Simulation summary

Within HSE06, a defect pair of substitutional tantalum on the hafnium site and substitutional calcium on the hafnium site in baddeleyite-type HfO2 (charge 0, spin 1/2, about C1 symmetry, nucleus: O with 1 O at 2.12 Å and 4 Hf at 2.21 to 2.36 Å, 2.12 Å from the atom with the most spin) (remark: this charge is never the stable one) is found to have a smallest-magnitude principal value of the ¹⁷O hyperfine tensor of -10.7 MHz, a ¹⁷O principal hyperfine coupling constant (middle by magnitude) of -11.5 MHz, a ¹⁷O A-tensor eigenvalue of largest magnitude of -191 MHz and a core spin-polarisation contribution to A_iso(¹⁷O) of 51.3 MHz.